First-principles data

formula, symmetry, system, functional, result
Hf₂Ti₅N₇, C2/m, "N-site C (site 4 of 4), C doping level: 14.3%", r²SCAN+rVV10, density of states within about 0.4 eV of the Fermi energy 0.366 states/eV per atom
PdPb₂ (1 0 1) surface, I4/mcm, film thickness 11.1 Å, DFT-LDA, surface energy γ 0.8 J/m^2
Zr₂CN, P4/mmm, -, DFT (PBEsol), K0 254 GPa
CoNiCuSn, P2₁/m, -, MACE-MPA-0 (machine-learned potential), average volume per atom 13 Å^3/atom